DFT results

| crystal | space group | theory | remark | highest magnetic moment on any atom [μB] | μ_0M_s [T] | energy change from FM to the most stable non-FM ordering [meV per magnetic atom] |
|---|---|---|---|---|---|---|
| cesium potassium cobalt fluoride Cs2KCoF6 | Fm-3m | r²SCAN+U | the magnetic order is undecided | 3.16 | 0.26 | 0.0 |